Formula  Symmetry  Theory  Average QTAIM atomic volume of Rb [Å3]  Average QTAIM atomic volume of Ag [Å3]  Average QTAIM atomic volume of As [Å3]  Average QTAIM atomic volume of S [Å3]
Rb2AgAsS4  P-1, triclinic  r2SCAN+rVV10  28.2  21.9  14.3  31.7